Computed values

HSE06 predicts that In on Cd's site in CdZnGe2P4 (space group I-4) has a (+/0) thermodynamic transition level above the valence band edge of 1.82 eV and a (+/0) thermodynamic transition level below the conduction band edge of 0.02 eV.
r2SCAN+rVV10 gives a statistically disordered mixed crystal of Zn<sub>0.743</sub>Pb<sub>0.257</sub>Te (space group #216) (remark: The cell didn't keep the structure that is given, since its atoms moved up to 1.6 Å from their sites and it was strained by 7%, so its values are those of a distorted form) a ΔH<sub>f</sub> of -0.4 eV atom⁻¹.